First-principles data

crystal, symmetry, system, method, work function [eV], measured
orthorhombic Pt₃Si, -, "(100) surface, 13.8 Å film", BEEF-vdW, 5.3, -
PdAu₂In₆, Immm, "(001) surface, 13.7 Å film", DFT (r2SCAN), 4.4, -
Ni₄AgAl₅, P4/mmm, "(110) surface, 6.1 Å film", DFT (r2SCAN), 4.8, -
TaPt₂, Pnma, "(001) surface, 8.5 Å film", mBEEF, 4.3, -
Sr2AgGa, P4/mmm, "(110) surface, 5.4 Å film", hybrid DFT (HSE06), 2.6, -
MgSc4C2S, P-6m2, "(11-20) surface, 8.4 Å film", hybrid DFT (HSE06), 3.1, -
Ba₄AsSe₂, Cmcm, "(110) surface, 8.7 Å film", DFT (PBEsol), 2.0, -
HoB₁₂, Fm3̄m, "(001) surface, 7.4 Å film", DFT (PBEsol), 5.2, "HoB12 (phase not stated): work function 4.43 eV (compact sample, effective value at 1900 K, thermionic emission)"